alpha-aluminium oxide, carbon-on-oxygen substitution, charge -1, spin 1/2, about C2 symmetry, nucleus: O with 4 Al at 1.85 to 1.96 Å, 2.73 Å from the atom with the most spin, mean of 2 alike by DD-PBE0 on HSE06 geometries -> isotropic hyperfine parameter a for ¹⁷O -31.3 MHz, ¹⁷O axial hyperfine parameter b with A∥ = a + 2b -5.50 MHz, oxygen-17 quadrupole coupling constant (QCC) 2.32 MHz, net unpaired spin inside the atomic Voronoi polyhedron 0.039 electrons
α-quartz SiO2 in P3221, B on Si's site next to P on Si's site, charge -1, spin 1/2, about C1 symmetry, nucleus: O with 1 B at 1.46 Å and 1 Si at 1.59 Å, 3.82 Å from the atom with the most spin by DD-PBE0 on HSE06 geometries (remark: this charge is never the stable one) -> isotropic hyperfine parameter a for ¹⁷O -5.96 MHz, ¹⁷O axial hyperfine parameter b with A∥ = a + 2b -2.07 MHz, oxygen-17 quadrupole coupling constant (QCC) -5.98 MHz, net unpaired spin inside the atomic Voronoi polyhedron 0.011 electrons
monoclinic hafnium dioxide, oxygen vacancy adjacent to a silicon-on-hafnium substitution, charge -1, spin 1/2, on the O site with 3 Hf at a mean 2.08 Å, about C1 symmetry, nucleus: O with 3 Hf at 2.04 to 2.14 Å, 2.88 Å from the atom with the most spin by r2SCAN on HSE06 geometries (remark: in a test radical the isotropic part was over 25% off the all-electron value) -> isotropic hyperfine parameter a for ¹⁷O -17.3 MHz, ¹⁷O axial hyperfine parameter b with A∥ = a + 2b -1.64 MHz
HfZrO4 in Pc, Si on Hf's site, polar orthorhombic phase, Hf and Zr in alternate (001) planes, charge +1, spin 1/2, about C1 symmetry, nucleus: O with 1 Hf at 2.04 Å, 1 Zr at 2.14 Å and 1 O at 2.31 Å, with the most spin by DD-PBE0 on HSE06 geometries -> isotropic hyperfine parameter a for ¹⁷O -39.0 MHz, ¹⁷O axial hyperfine parameter b with A∥ = a + 2b -108 MHz, oxygen-17 quadrupole coupling constant (QCC) -11.7 MHz, net unpaired spin inside the atomic Voronoi polyhedron 0.701 electrons
tetragonal hafnium orthosilicate in I41/amd, hydrogen in an interstitial position adjacent to a nitrogen-on-oxygen substitution, charge -1, spin 1/2, about C1 symmetry, nucleus: O with 1 Si at 1.61 Å and 2 Hf at 2.21 Å, 2.21 Å from the atom with the most spin by r2SCAN on HSE06 geometries (remark: this charge is never the stable one; in a test radical the isotropic part was over 25% off the all-electron value) -> isotropic hyperfine parameter a for ¹⁷O 0.26 MHz, ¹⁷O axial hyperfine parameter b with A∥ = a + 2b -0.87 MHz
monoclinic ZrO2 in P21/c, interstitial C, charge +1, spin 1/2, about C1 symmetry, nucleus: O with 3 Zr at 2.02 to 2.13 Å, 2.56 Å from the atom with the most spin by r2SCAN on HSE06 geometries (remark: this charge is never the stable one; in a test radical the isotropic part was over 25% off the all-electron value) -> isotropic hyperfine parameter a for ¹⁷O -7.74 MHz, ¹⁷O axial hyperfine parameter b with A∥ = a + 2b -2.42 MHz
InGaZnO4 in P2/m, Hf on In's site next to a vacancy of Ga, Ga and Zn ordered in rows, charge -1, spin 1/2, on the In site with 6 O at a mean 2.19 Å, about C1 symmetry, nucleus: O with 2 Ga at 1.89 to 1.91 Å and 1 Zn at 2.00 Å, 2.59 Å from the atom with the most spin by DD-PBE0 on HSE06 geometries -> isotropic hyperfine parameter a for ¹⁷O -7.19 MHz, ¹⁷O axial hyperfine parameter b with A∥ = a + 2b -6.89 MHz, oxygen-17 quadrupole coupling constant (QCC) 5.00 MHz, net unpaired spin inside the atomic Voronoi polyhedron 0.035 electrons
rutile titania, iron-on-titanium substitution, charge +2, spin 2, about Cs symmetry, nucleus: O with 3 Ti at 1.91 to 2.01 Å, 4.09 Å from the atom with the most spin, mean of 2 alike by DD-PBE0 on HSE06 geometries -> isotropic hyperfine parameter a for ¹⁷O -0.89 MHz, ¹⁷O axial hyperfine parameter b with A∥ = a + 2b -1.15 MHz, net unpaired spin inside the atomic Voronoi polyhedron 0.024 electrons
A-type lanthanum(III) oxide, oxygen divacancy, charge -3, spin 3/2, on the O site with 4 La at a mean 2.39 Å and the O site with 4 La at a mean 2.39 Å, about C2h symmetry, nucleus: O with 4 La at 2.35 to 2.45 Å, 4.59 Å from the atom with the most spin, mean of 2 alike by r2SCAN on HSE06 geometries (remark: the ground state is unsure; in a test radical the isotropic part was over 25% off the all-electron value) -> isotropic hyperfine parameter a for ¹⁷O -1.10 MHz, ¹⁷O axial hyperfine parameter b with A∥ = a + 2b -0.87 MHz